Simulation summary

[LAK on r2SCAN geometries] amorphous In-Ga oxide (In:Ga = 1:5), Ga atom (neighbours O at 1.81, 1.86, 1.86 and 1.90 Å; H at 2.18 Å; nearest metal Ga at 2.93 Å; 2.18 Å from the defect) at interstitial H (charge 0; as H on metal; nearest metals Ga at 2.2 Å, In at 2.8 Å, Ga at 2.8 Å, Ga at 3.0 Å and Ga at 3.1 Å) (remark: a learned potential made the glass; the structure isn't a minimum in HSE06; this form is never the stable one in HSE06): l = 0 component of the spin population in the atom's PAW augmentation sphere = -0.008 electrons, np↑ − np↓ within the atomic PAW sphere = -0.005 electrons, on-site d spin population (PAW sphere) = 0.011 electrons
[LAK on r2SCAN geometries] amorphous In-Ga oxide (In:Ga = 1:1), O atom (neighbours In at 2.16 Å (which has 5 O), In at 2.17 Å (4 O), In at 2.31 Å (6 O), In at 2.48 Å (6 O); 2.54 Å from the defect) at an O vacancy (charge +1; the missing O was bonded to 3 In; nearest metals In at 2.0 Å, In at 2.0 Å, In at 2.4 Å, Ga at 3.2 Å and In at 3.5 Å) (remark: a learned potential made the glass; this form is never the stable one in HSE06): l = 0 component of the spin population in the atom's PAW augmentation sphere = 0.008 electrons, np↑ − np↓ within the atomic PAW sphere = 0.052 electrons